Simulation summary

Compound & Method & Shortest interatomic distance to V at the top of the lowest hopping barrier [Å] & Adatom z coordinate at the saddle point of the easiest hop, with the clean surface's topmost atom at z = 0 [Å] & net atomic charge from Bader analysis at the saddle of the easiest hop [e] & Adatom spin moment magnitude (Hirshfeld) at the lowest-barrier hopping saddle point [Bohr magnetons] \\
\hline
Pt monomer on V(110) & DFT-PBEsol & 2.35 & 1.82 & -0.94 & 0.00 \\